Relaxed structures from a DFT study of Hf on Al's site next to interstitial O in Al2O3 (R-3c)

They can include metastable forms and reference structures, such as a clean host or a free molecule. Learned potentials proposed many of the starting structures, and made any amorphous part.

A periodic cell (Al75HfO115, charge +1), relaxed in DD-r2SCAN (32.2% exact exchange):
191
Lattice="4.7188 10.8976 -4.2966 7.0782 -9.5354 -4.2966 -11.797 -1.3622 -4.2966" pbc="T T T"
O -0.744 -1.497 -11.819
O 1.576 -0.015 -11.845
O -0.935 1.343 -11.837
Al -0.032 -0.033 -10.992
Al -0.006 -2.72 -10.512
Al -2.366 1.367 -10.508
Al 2.354 1.288 -10.436
O -3.799 -4.084 -9.663
O 0.934 -4.049 -9.67
O -1.642 -2.825 -9.672
O 3.091 -2.837 -9.659
O 0.712 -1.254 -9.663
O 5.439 -1.27 -9.662
O -3.995 -1.247 -9.672
O -1.448 0.008 -9.68
O 0.72 1.25 -9.671
O -3.998 1.254 -9.672
O 5.42 1.256 -9.689
O -1.621 2.837 -9.677
O 3.105 2.856 -9.7
O -3.797 4.078 -9.667
O 0.955 4.123 -9.675
O -1.632 5.334 -9.664
O -1.638 -5.353 -9.635
O 3.272 -0.035 -9.631
Al -4.7 -5.438 -8.818
Al 0.024 -5.316 -8.811
Al 2.346 -1.377 -8.813
Al 7.073 -1.372 -8.822
Al -2.361 -1.34 -8.834
Al -4.717 2.723 -8.834
Al 0.011 2.74 -8.838
Al 4.728 2.733 -8.816
Al -2.356 6.797 -8.825
Al -4.852 -8.179 -8.437
Al -2.351 -4.027 -8.35
Al -4.719 -0.003 -8.362
Al 0 0.015 -8.36
Al 9.423 -0.016 -8.355
Al -2.358 4.077 -8.353
Al -4.725 8.084 -8.354
Al 2.403 -4.058 -8.348
Al 4.714 -0.004 -8.334
Al 2.37 4.099 -8.282
Hf -0.194 -8.123 -8.239
O -2.338 -7.598 -7.819
O -3.254 -8.601 -7.584
O -1.044 -9.74 -7.488
O -5.418 -6.703 -7.518
O 1.515 -5.384 -7.493
O -3.278 -5.31 -7.454
O -5.45 -4.188 -7.508
O 4.024 -4.188 -7.515
O -0.698 -4.068 -7.524
O -3.084 -2.575 -7.518
O 1.653 -2.594 -7.51
O 6.36 -2.617 -7.516
O -5.628 -1.37 -7.527
O 3.813 -1.364 -7.505
O 8.517 -1.37 -7.516
O -0.921 -1.319 -7.519
O -3.09 -0.092 -7.525
O 1.636 -0.102 -7.526
O 6.352 -0.11 -7.523
O -5.447 1.47 -7.522
O -0.721 1.487 -7.529
O 3.995 1.479 -7.525
O 8.704 1.464 -7.525
O -3.277 2.722 -7.523
O 1.453 2.726 -7.53
O 6.164 2.724 -7.521
O -5.442 3.97 -7.519
O -0.711 3.981 -7.532
O 4.005 3.981 -7.506
O 8.721 3.976 -7.516
O -7.811 5.542 -7.51
O -3.079 5.538 -7.512
O 1.639 5.57 -7.497
O -5.647 6.772 -7.521
O -0.915 6.806 -7.513
O -3.089 8.016 -7.512
O -0.622 -6.388 -7.395
Al -7.091 1.328 -6.757
Al -7.071 -6.811 -6.678
Al 2.4 -6.777 -6.656
Al -4.711 -2.716 -6.682
Al 4.734 -2.718 -6.674
Al 9.432 -2.733 -6.676
Al 0.007 -2.645 -6.678
Al -2.361 1.37 -6.693
Al 2.36 1.359 -6.685
Al 7.075 1.36 -6.683
Al -4.718 5.435 -6.679
Al 0 5.45 -6.675
Al 4.722 5.461 -6.668
Al -2.355 9.447 -6.649
Al -2.284 -6.493 -6.503
Al 2.362 -9.541 -6.197
Al -4.734 -5.411 -6.198
Al 4.73 -5.431 -6.213
Al -7.069 -1.393 -6.239
Al 2.375 -1.36 -6.202
Al 7.086 -1.361 -6.206
Al -2.367 -1.347 -6.212
Al -9.463 2.709 -6.219
Al -4.731 2.732 -6.212
Al -0.006 2.725 -6.213
Al 4.722 2.725 -6.2
Al -2.36 6.779 -6.203
Al 2.356 6.806 -6.182
Al 7.078 6.796 -6.196
Al 0.107 -5.331 -6.141
O -8.585 1.203 -5.548
O 3.075 -8.064 -5.362
O 0.933 -6.786 -5.356
O 5.594 -6.829 -5.392
O 7.778 -5.589 -5.365
O 3.101 -5.549 -5.356
O -8.713 -4.009 -5.361
O 5.46 -3.978 -5.362
O -6.168 -2.731 -5.367
O -1.44 -2.691 -5.356
O 3.291 -2.722 -5.365
O -8.711 -1.546 -5.402
O -3.999 -1.47 -5.371
O 5.454 -1.474 -5.373
O 0.729 -1.447 -5.374
O -6.344 0.09 -5.402
O -1.651 0.121 -5.382
O 3.084 0.11 -5.383
O -3.825 1.371 -5.367
O 0.912 1.364 -5.386
O 5.635 1.36 -5.378
O -1.643 2.616 -5.383
O 3.082 2.611 -5.379
O -6.396 2.68 -5.39
O -3.996 4.197 -5.37
O 0.722 4.195 -5.378
O 5.442 4.193 -5.365
O -1.442 5.438 -5.369
O 3.27 5.443 -5.364
O 0.719 6.695 -5.359
O 5.439 6.69 -5.363
O 3.067 8.278 -5.363
O 0.897 9.527 -5.369
O -1.562 -5.461 -5.264
O -3.996 -3.958 -5.345
O 0.764 -3.91 -5.337
Al -9.571 -0.207 -4.634
Al -0.012 0.013 -4.555
Al 4.722 -0.008 -4.553
Al 4.689 -8.206 -4.538
Al 2.393 -4.07 -4.51
Al -2.361 -4.021 -4.487
Al -4.709 -0.011 -4.547
Al -2.357 4.079 -4.538
Al 2.353 4.077 -4.541
Al 4.702 8.157 -4.538
Al -4.734 -2.724 -4.057
Al 4.73 -2.726 -4.058
Al 2.353 1.348 -4.075
Al -2.377 1.36 -4.071
Al 0 5.445 -4.055
Al 4.715 5.44 -4.051
Al 2.365 -6.805 -4.042
Al 0.011 -2.71 -4.046
O -0.745 1.239 -3.256
O 4.004 1.217 -3.267
O 1.613 2.827 -3.258
O 1.64 -5.335 -3.214
O -0.909 -4.057 -3.19
O 3.817 -4.089 -3.217
O -3.1 -2.828 -3.209
O 1.647 -2.839 -3.215
O -0.738 -1.254 -3.229
O 3.998 -1.267 -3.232
O -5.466 -1.246 -3.226
O -3.281 -0.01 -3.228
O 1.44 -0.012 -3.236
O -5.389 1.265 -3.188
O -3.074 2.84 -3.225
O -0.911 4.08 -3.227
O 3.793 4.074 -3.23
O 1.631 5.327 -3.209
Al -2.376 -1.368 -2.384
Al 2.358 -1.381 -2.401
Al -0.014 2.697 -2.439
Al -0.038 -0.048 -1.95
O 0.901 -1.393 -1.097
O -1.658 -0.128 -1.085
O 0.654 1.427 -1.146

A periodic cell (Al75HfO115, charge -1), relaxed in DD-r2SCAN (32.2% exact exchange):
191
Lattice="4.7188 10.8976 -4.2966 7.0782 -9.5354 -4.2966 -11.797 -1.3622 -4.2966" pbc="T T T"
O -0.72 -1.476 -11.814
O 1.622 0.118 -11.828
O -0.851 1.403 -11.722
Al 0.008 -0.004 -10.955
Al -0.01 -2.722 -10.508
Al -2.373 1.362 -10.459
Al 2.363 1.37 -10.498
O -1.638 -5.335 -9.674
O -3.8 -4.078 -9.658
O 0.893 -4.071 -9.675
O -1.643 -2.827 -9.67
O 3.073 -2.812 -9.676
O -4.002 -1.26 -9.663
O 5.437 -1.252 -9.669
O 0.72 -1.248 -9.676
O -1.442 0.002 -9.653
O 3.263 -0.003 -9.674
O 5.416 1.239 -9.673
O 3.084 2.837 -9.66
O -4.005 1.237 -9.642
O 0.738 1.256 -9.642
O -1.636 2.842 -9.646
O -3.804 4.102 -9.643
O 0.945 4.104 -9.61
O -1.635 5.362 -9.62
Al -4.71 -5.424 -8.789
Al -0.011 -5.44 -8.837
Al -2.365 -1.356 -8.826
Al 2.353 -1.36 -8.837
Al 7.073 -1.366 -8.83
Al -4.719 2.73 -8.821
Al 0.004 2.732 -8.808
Al 4.706 2.719 -8.834
Al -2.359 6.819 -8.817
Al -2.358 -4.071 -8.353
Al 2.355 -4.083 -8.368
Al 9.442 -0.052 -8.351
Al 4.717 -0.003 -8.359
Al -4.723 8.177 -8.366
Al -4.716 0.01 -8.346
Al -0.004 0.009 -8.343
Al -2.366 4.095 -8.344
Al 2.359 4.088 -8.336
Al -4.668 -8.034 -8.238
O -0.931 -9.541 -7.521
O -3.056 -8.27 -7.495
O -0.736 -6.697 -7.523
O -3.231 -5.408 -7.489
O 1.385 -5.408 -7.525
O -5.427 -4.154 -7.506
O -0.736 -4.181 -7.521
O 3.991 -4.177 -7.522
O -3.082 -2.605 -7.512
O 1.641 -2.614 -7.533
O 6.357 -2.606 -7.525
O -0.904 -1.37 -7.531
O 3.811 -1.363 -7.525
O 8.52 -1.382 -7.517
O -5.629 -1.344 -7.51
O -3.08 -0.117 -7.531
O 1.643 -0.119 -7.529
O 6.357 -0.109 -7.527
O 8.725 1.418 -7.488
O -5.459 1.481 -7.53
O -0.728 1.477 -7.503
O 3.99 1.467 -7.526
O -3.271 2.728 -7.508
O 1.449 2.728 -7.509
O 6.141 2.712 -7.515
O -5.458 3.979 -7.531
O -0.728 3.976 -7.499
O 3.991 3.973 -7.508
O -7.805 5.555 -7.519
O -3.086 5.578 -7.517
O 1.634 5.56 -7.499
O -5.636 6.816 -7.531
O -0.912 6.821 -7.504
O -3.091 8.068 -7.523
O 8.592 3.964 -7.39
O -5.309 -6.59 -7.302
Al -7.04 -6.808 -6.687
Al -2.349 -6.784 -6.658
Al 2.289 -6.788 -6.739
Al -4.719 -2.699 -6.677
Al 0.008 -2.725 -6.699
Al 4.726 -2.729 -6.685
Al 9.435 -2.738 -6.675
Al -7.083 1.362 -6.687
Al 2.363 1.358 -6.691
Al 7.077 1.352 -6.674
Al -0.011 5.446 -6.668
Al 4.715 5.443 -6.671
Al -4.731 5.457 -6.699
Al -2.378 9.533 -6.687
Al -2.374 1.345 -6.621
Al 2.316 -9.566 -6.239
Al 4.783 -5.481 -6.15
Al -0.021 -5.428 -6.213
Al -7.078 -1.355 -6.203
Al -2.36 -1.369 -6.212
Al 2.386 -1.37 -6.224
Al 7.078 -1.365 -6.203
Al -9.461 2.72 -6.198
Al -4.72 2.728 -6.201
Al -0.004 2.712 -6.193
Al 4.717 2.72 -6.204
Al -2.369 6.81 -6.202
Al 2.351 6.784 -6.197
Al 7.088 6.795 -6.207
Al -4.694 -5.406 -6.125
O 2.9 -8.067 -5.39
O 0.861 -6.785 -5.367
O 3.076 -5.589 -5.387
O -1.634 -5.548 -5.355
O -8.7 -3.984 -5.378
O 0.735 -3.982 -5.373
O 5.465 -3.899 -5.378
O -6.164 -2.713 -5.358
O -1.436 -2.738 -5.38
O 3.28 -2.723 -5.371
O -8.718 -1.47 -5.364
O -3.996 -1.47 -5.363
O 0.751 -1.506 -5.406
O 5.446 -1.444 -5.377
O -6.367 0.112 -5.376
O -1.634 0.075 -5.412
O 3.105 0.1 -5.385
O -3.832 1.333 -5.434
O 0.958 1.333 -5.428
O -8.546 1.351 -5.373
O 5.632 1.362 -5.373
O -6.37 2.619 -5.374
O 3.09 2.608 -5.367
O 0.719 4.187 -5.358
O 5.443 4.194 -5.375
O -4.027 4.263 -5.448
O -1.457 5.447 -5.367
O 3.27 5.431 -5.363
O 0.715 6.693 -5.365
O 5.442 6.694 -5.375
O 3.077 8.225 -5.359
O 0.922 9.536 -5.371
O 7.825 -5.538 -5.328
O -3.985 -3.95 -5.341
O -1.625 2.608 -5.322
Hf 4.797 -8.068 -4.699
O 5.587 -6.259 -4.72
Al 0.011 -0.056 -4.655
Al -4.703 0.03 -4.556
Al -2.348 -4.078 -4.52
Al 2.386 -4.097 -4.547
Al -9.48 -0.002 -4.544
Al 4.729 0.005 -4.533
Al -2.425 4.098 -4.546
Al 2.355 4.069 -4.525
Al 4.724 8.164 -4.543
Al 0.026 -2.767 -4.071
Al -4.72 -2.715 -4.052
Al 4.746 -2.716 -4.067
Al 2.362 1.332 -4.07
Al -7.105 1.355 -4.069
Al 4.71 5.441 -4.056
Al 2.288 -6.8 -4.045
Al -0.012 5.443 -4.049
Al -2.304 1.459 -3.859
O -3.401 2.929 -3.521
O -0.477 1.096 -3.424
O -0.695 -1.328 -3.258
O 1.625 -5.332 -3.22
O -0.912 -4.105 -3.222
O 3.833 -4.101 -3.232
O 1.664 -2.862 -3.231
O -3.081 -2.842 -3.218
O -5.449 -1.256 -3.22
O 4.03 -1.26 -3.216
O 1.547 -0.077 -3.238
O -3.265 0.003 -3.21
O -5.487 1.231 -3.239
O 3.998 1.249 -3.226
O 1.633 2.815 -3.227
O -0.917 4.1 -3.206
O 3.794 4.081 -3.219
O 1.629 5.33 -3.218
Al -0.04 2.631 -2.477
Al -2.331 -1.397 -2.41
Al 2.409 -1.405 -2.392
O -1.864 2.139 -2.196
Al 0.082 -0.068 -2.024
O 0.94 -1.391 -1.09
O -1.528 -0.27 -1.124
O 0.625 1.484 -1.087

A periodic cell (Al75HfO115, charge +2, net moment 1 μB), relaxed in r2SCAN:
191
Lattice="4.7594 10.9914 -4.332 7.1392 -9.6175 -4.332 -11.8986 -1.3739 -4.332" pbc="T T T"
O -0.74 -1.497 -11.904
O -0.914 1.367 -11.906
O 1.633 -0.014 -11.822
Al -0.039 -0.03 -11.03
Al 0.016 -2.757 -10.572
Al -2.381 1.378 -10.583
Al 2.377 1.369 -10.489
O -1.643 -5.349 -9.764
O -3.834 -4.117 -9.753
O -4.023 -1.264 -9.751
O -4.021 1.26 -9.752
O 5.477 1.268 -9.761
O 0.929 4.105 -9.763
O 0.926 -4.129 -9.733
O 3.105 -2.862 -9.737
O -1.645 -2.848 -9.749
O 0.718 -1.276 -9.715
O 5.483 -1.257 -9.748
O -1.46 0.002 -9.739
O 3.304 -0.004 -9.729
O 0.724 1.254 -9.728
O -1.645 2.855 -9.748
O 3.115 2.858 -9.749
O -3.828 4.106 -9.745
O -1.642 5.374 -9.744
Al -4.77 -5.479 -8.896
Al 0.007 -5.485 -8.898
Al -2.374 -1.375 -8.904
Al 2.378 -1.385 -8.893
Al 7.133 -1.358 -8.916
Al -4.74 2.745 -8.915
Al -0.005 2.748 -8.906
Al 4.769 2.755 -8.908
Al -2.36 6.845 -8.893
Al -4.776 -8.228 -8.388
Al -2.379 -4.122 -8.423
Al 2.374 -4.117 -8.407
Al -4.725 -0.012 -8.436
Al -0.001 -0.006 -8.398
Al 4.76 0 -8.415
Al 9.515 0.015 -8.427
Al -2.372 4.119 -8.42
Al 2.381 4.129 -8.429
Al -4.756 8.116 -8.379
O -0.953 -9.637 -7.609
O -3.106 -8.414 -7.596
O -5.487 -6.756 -7.575
O -0.732 -6.785 -7.606
O -3.297 -5.511 -7.595
O 1.454 -5.502 -7.577
O -5.489 -4.239 -7.58
O -0.729 -4.245 -7.583
O 4.015 -4.221 -7.568
O -3.098 -2.643 -7.584
O 1.649 -2.635 -7.566
O 6.403 -2.618 -7.587
O -5.638 -1.398 -7.581
O -0.921 -1.375 -7.57
O 3.836 -1.372 -7.573
O 8.586 -1.337 -7.588
O -3.098 -0.116 -7.582
O 1.655 -0.11 -7.566
O 6.406 -0.1 -7.583
O -5.412 1.496 -7.595
O -0.729 1.487 -7.575
O 4.033 1.493 -7.581
O 8.793 1.493 -7.583
O 6.221 2.749 -7.586
O -3.277 2.754 -7.572
O 1.458 2.75 -7.584
O -5.481 3.998 -7.575
O -0.724 4.012 -7.587
O 4.036 4.017 -7.595
O 8.796 4.013 -7.581
O -7.867 5.607 -7.587
O -3.105 5.595 -7.57
O 1.65 5.612 -7.598
O -5.692 6.821 -7.553
O -0.922 6.869 -7.587
O -3.108 8.107 -7.563
Al 9.529 -2.651 -6.752
Al 2.383 1.38 -6.771
Al -6.987 1.489 -6.786
Al -0.001 5.507 -6.759
Al 4.753 5.505 -6.761
Al -7.136 -6.871 -6.734
Al -2.379 -6.883 -6.749
Al 2.388 -6.858 -6.723
Al -4.737 -2.77 -6.743
Al -0.005 -2.754 -6.739
Al 4.759 -2.74 -6.739
Al -2.374 1.368 -6.743
Al 7.149 1.376 -6.748
Al -4.751 5.477 -6.72
Al -2.375 9.599 -6.732
Al -4.754 -5.504 -6.252
Al -2.387 -1.383 -6.263
Al 2.382 -1.381 -6.253
Al 7.142 -1.37 -6.268
Al -4.697 2.771 -6.253
Al -0.018 2.763 -6.272
Al 4.783 2.761 -6.279
Al 7.135 6.821 -6.255
Al 2.367 6.897 -6.284
Al 2.377 -9.608 -6.247
Al 0.004 -5.492 -6.25
Al 4.727 -5.462 -6.248
Al -7.089 -1.397 -6.224
Al -2.384 6.866 -6.246
O -9.223 0.525 -5.889
O -8.535 1.66 -5.517
O 3.101 2.701 -5.458
O 3.31 5.54 -5.456
O 3.108 -8.125 -5.409
O 0.921 -6.869 -5.42
O 5.667 -6.853 -5.408
O -1.649 -5.616 -5.431
O 3.099 -5.6 -5.407
O 7.861 -5.606 -5.412
O -8.787 -4.078 -5.393
O -4.024 -4.017 -5.426
O 0.729 -4.008 -5.413
O 5.484 -4.004 -5.408
O -6.207 -2.765 -5.407
O -1.457 -2.748 -5.422
O 3.303 -2.738 -5.397
O -8.773 -1.625 -5.359
O -4.036 -1.486 -5.418
O 0.732 -1.48 -5.399
O 5.505 -1.499 -5.417
O -6.444 0.149 -5.386
O -1.676 0.11 -5.419
O 3.157 0.111 -5.419
O -3.838 1.377 -5.409
O 0.887 1.354 -5.429
O 5.696 1.379 -5.42
O -6.388 2.649 -5.421
O -1.649 2.641 -5.402
O -4.022 4.24 -5.401
O 5.496 4.234 -5.417
O 0.718 4.263 -5.444
O -1.464 5.503 -5.414
O 0.717 6.779 -5.436
O 5.488 6.752 -5.414
O 3.094 8.363 -5.42
O 0.91 9.627 -5.424
Al 2.371 4.232 -4.668
Al 4.748 -8.239 -4.563
Al -2.376 -4.126 -4.591
Al 2.376 -4.118 -4.567
Al -4.743 -0.006 -4.569
Al -0.07 -0.034 -4.6
Al 4.845 -0.031 -4.596
Al -2.38 4.134 -4.565
Al 4.729 8.222 -4.562
Al -9.644 -0.26 -4.356
Al 2.383 -6.868 -4.085
Al -4.762 -2.751 -4.094
Al -0.002 -2.757 -4.091
Al 4.754 -2.754 -4.082
Al -2.39 1.388 -4.088
Al -0.03 5.535 -4.116
Al 4.783 5.513 -4.114
Al -7.076 1.355 -4.015
Hf 2.388 1.421 -3.902
O -0.926 -4.116 -3.265
O -3.118 -2.858 -3.261
O -5.497 -1.257 -3.259
O -0.768 -1.274 -3.255
O -3.304 0.007 -3.251
O 1.499 3.091 -3.281
O 3.82 4.137 -3.314
O 1.648 5.508 -3.3
O 1.65 -5.393 -3.247
O 3.837 -4.124 -3.242
O 1.646 -2.884 -3.238
O 4.03 -1.236 -3.237
O 1.402 -0.126 -3.165
O -5.465 1.266 -3.229
O -0.712 1.262 -3.249
O 4.257 1.306 -3.236
O -3.106 2.868 -3.238
O -0.952 4.165 -3.246
Al -2.419 -1.38 -2.415
Al -0.112 2.798 -2.386
Al 2.397 -1.473 -2.345
Al 2.272 4.346 -2.029
Al -0.057 -0.087 -1.917
O -1.675 -0.112 -1.08
O 0.911 -1.418 -1.047
O 0.626 1.406 -1.019

A periodic cell (Al75HfO115, charge +1), relaxed in r2SCAN:
191
Lattice="4.7594 10.9914 -4.332 7.1392 -9.6175 -4.332 -11.8986 -1.3739 -4.332" pbc="T T T"
O -0.749 -1.509 -11.916
O 1.592 -0.014 -11.943
O -0.942 1.355 -11.935
Al -0.03 -0.033 -11.085
Al -0.006 -2.744 -10.596
Al -2.386 1.379 -10.592
Al 2.378 1.303 -10.518
O -1.656 -2.849 -9.751
O -4.029 -1.258 -9.752
O -1.46 0.008 -9.76
O -4.032 1.265 -9.752
O 0.728 1.261 -9.75
O 5.468 1.265 -9.766
O -1.635 2.862 -9.757
O 3.13 2.881 -9.775
O 0.962 4.159 -9.754
O -1.651 -5.399 -9.715
O -3.832 -4.119 -9.742
O 0.942 -4.085 -9.75
O 3.117 -2.861 -9.738
O 0.719 -1.265 -9.743
O 5.486 -1.281 -9.742
O 3.301 -0.034 -9.71
O -3.83 4.113 -9.746
O -1.646 5.38 -9.744
Al -4.742 -5.484 -8.893
Al 0.025 -5.366 -8.887
Al -2.381 -1.352 -8.909
Al 2.366 -1.388 -8.887
Al 7.134 -1.384 -8.897
Al -4.757 2.747 -8.909
Al 0.011 2.763 -8.912
Al 4.769 2.756 -8.891
Al -2.376 6.856 -8.9
Al -4.894 -8.247 -8.505
Al -2.371 -4.063 -8.416
Al 2.424 -4.093 -8.414
Al -4.759 -0.003 -8.429
Al 0 0.015 -8.426
Al 4.755 -0.004 -8.4
Al 9.505 -0.016 -8.422
Al -2.378 4.112 -8.419
Al -4.765 8.154 -8.421
Hf -0.198 -8.194 -8.309
Al 2.39 4.134 -8.343
O -2.341 -7.651 -7.89
O -3.285 -8.682 -7.645
O -5.466 -6.76 -7.58
O 1.527 -5.431 -7.555
O -5.497 -4.224 -7.57
O 4.059 -4.224 -7.577
O -0.704 -4.107 -7.586
O -3.11 -2.598 -7.58
O 1.666 -2.616 -7.572
O 6.415 -2.64 -7.578
O -5.677 -1.382 -7.59
O 3.846 -1.375 -7.566
O 8.59 -1.382 -7.577
O -0.929 -1.331 -7.581
O -3.116 -0.093 -7.587
O 1.65 -0.103 -7.588
O 6.407 -0.111 -7.585
O -5.494 1.482 -7.584
O -0.727 1.5 -7.591
O 4.03 1.492 -7.586
O 8.78 1.477 -7.587
O -3.305 2.745 -7.585
O 1.465 2.749 -7.59
O 6.217 2.748 -7.583
O -5.489 4.004 -7.58
O -0.717 4.015 -7.593
O 4.04 4.015 -7.566
O 8.796 4.01 -7.578
O -7.878 5.59 -7.571
O -3.106 5.586 -7.574
O 1.653 5.618 -7.558
O -5.696 6.83 -7.583
O -0.923 6.865 -7.574
O -3.115 8.086 -7.573
O -1.047 -9.82 -7.547
O -0.623 -6.448 -7.458
O -3.307 -5.357 -7.513
Al -7.151 1.339 -6.814
Al -7.132 -6.869 -6.734
Al 2.419 -6.836 -6.714
Al 9.514 -2.756 -6.732
Al -4.752 -2.739 -6.739
Al 0.006 -2.669 -6.736
Al 4.775 -2.741 -6.731
Al -2.381 1.382 -6.75
Al 2.38 1.37 -6.742
Al 7.137 1.372 -6.741
Al -4.759 5.481 -6.736
Al -0.001 5.497 -6.731
Al 4.763 5.508 -6.725
Al -2.374 9.529 -6.705
Al -2.308 -6.551 -6.553
Al 4.769 -5.478 -6.262
Al -7.131 -1.405 -6.288
Al -2.387 -1.359 -6.26
Al 2.395 -1.372 -6.251
Al 7.147 -1.373 -6.255
Al -9.544 2.733 -6.268
Al -0.006 2.749 -6.261
Al -4.771 2.755 -6.261
Al -2.381 6.837 -6.251
Al 2.381 -9.624 -6.246
Al -4.775 -5.457 -6.247
Al 0.107 -5.378 -6.191
Al 4.763 2.748 -6.248
Al 2.377 6.865 -6.231
Al 7.139 6.855 -6.245
O -8.657 1.213 -5.597
O 3.101 -8.133 -5.407
O 5.642 -6.887 -5.436
O 0.94 -6.843 -5.399
O 3.128 -5.597 -5.4
O 7.845 -5.636 -5.409
O -8.788 -4.043 -5.405
O -4.03 -3.991 -5.388
O 5.506 -4.012 -5.406
O 0.77 -3.944 -5.38
O -6.222 -2.755 -5.411
O -1.453 -2.715 -5.401
O 3.319 -2.745 -5.409
O -8.787 -1.558 -5.447
O -4.035 -1.482 -5.415
O 0.734 -1.46 -5.418
O 5.501 -1.487 -5.417
O -6.4 0.09 -5.447
O -1.666 0.122 -5.427
O 3.111 0.11 -5.428
O -3.858 1.382 -5.411
O 0.919 1.376 -5.43
O 5.685 1.372 -5.422
O -1.658 2.639 -5.427
O 3.108 2.633 -5.423
O -6.45 2.701 -5.434
O -4.031 4.233 -5.414
O 0.728 4.231 -5.422
O 5.489 4.23 -5.409
O -1.454 5.484 -5.413
O 3.298 5.49 -5.407
O 5.486 6.747 -5.407
O 0.726 6.753 -5.403
O 3.093 8.349 -5.406
O 0.905 9.609 -5.413
O -1.575 -5.509 -5.309
Al -9.653 -0.206 -4.675
Al 4.729 -8.277 -4.578
Al -4.753 -0.01 -4.586
Al -0.012 0.013 -4.595
Al 4.762 -0.008 -4.593
Al -2.378 4.114 -4.578
Al 2.374 4.112 -4.58
Al 4.743 8.228 -4.578
Al -2.381 -4.056 -4.526
Al 2.413 -4.106 -4.549
Al 2.385 -6.863 -4.073
Al -4.775 -2.748 -4.088
Al 0.011 -2.734 -4.077
Al 4.77 -2.749 -4.089
Al -2.399 1.371 -4.103
Al 2.373 1.359 -4.107
Al 0 5.492 -4.086
Al 4.756 5.487 -4.081
O -5.512 -1.257 -3.252
O -0.745 -1.264 -3.255
O 4.033 -1.278 -3.258
O -3.311 -0.009 -3.254
O 1.452 -0.012 -3.264
O -0.752 1.249 -3.284
O 4.039 1.227 -3.295
O -3.102 2.864 -3.252
O 1.627 2.852 -3.285
O -0.92 4.115 -3.254
O 3.826 4.109 -3.256
O 1.655 -5.381 -3.239
O -0.917 -4.092 -3.217
O 3.85 -4.124 -3.243
O -3.126 -2.852 -3.236
O 1.661 -2.863 -3.242
O -5.442 1.275 -3.215
O 1.645 5.373 -3.235
Al -0.014 2.72 -2.463
Al -2.397 -1.379 -2.406
Al 2.378 -1.392 -2.423
Al -0.038 -0.048 -1.964
O 0.66 1.44 -1.158
O 0.909 -1.405 -1.106
O -1.673 -0.129 -1.094
